DFT results

the reaction Ru(acac)2* → Ru(CH3C(O)CHC(CH2)O)(acac)* + H* on Al/Ru-terminated RuAl(110) (acac: acetylacetonate) was studied in optB88-vdW//rev-vdW-DF2 (remark: the same calculation in rev-vdW-DF2 missed its lab check), where its activation energy from the adsorbed reactant equals 0.53 eV. a single adatom of Pb on a one-layer-thick WSe$_{2}$ sheet was studied in transition-state theory on HSE06//r2SCAN+rVV10 with r2SCAN+rVV10's prefactor (remark: the same calculation in r2SCAN+rVV10 missed its lab check on barriers), where its k$_{hop}$ per path along the easiest direction (T = 25 °C) equals 1.4e+07 s⁻¹, its k$_{hop}$ per path along the easiest direction (T = 100 °C) equals 1.1e+08 s⁻¹, its k$_{hop}$ per path along the easiest direction (T = 250 °C) equals 1.1e+09 s⁻¹ and its k$_{hop}$ per path along the easiest direction (T = 400 °C) equals 4e+09 s⁻¹. Within PBEsol on HSE06 geometries, the zinc–magnesium complex (ZnIn–MgIn) in bixbyite In$_{2}$O$_{3}$ (q = -1, S = 1/2, 6-fold and 6-fold coordinated In sites with mean O–In distances of 2.18 and 2.19 Å, approximate C1 symmetry) (remark: this charge is never the stable one) is found to have an integrated spin density summed over all In sites of -0.01 electrons, an integrated spin density summed over all Mg sites of 0.00 electrons, an integrated spin density summed over all O sites of 1.00 electrons and an integrated spin density summed over all Zn sites of 0.02 electrons. Within r2SCAN+rVV10, InP (110) surface, bare before adsorption, with 4.1 × 10¹⁴ N atoms/cm² adsorbed (A = 1.47 nm² per surface cell) (remark: a rebuilt layer, which a real surface needn't reach; this method missed its lab check on level shifts) is found to have a vacuum-level shift ΔE$_{vac}$ from the unmodified surface, with the slab-interior potential as reference of -0.14 eV.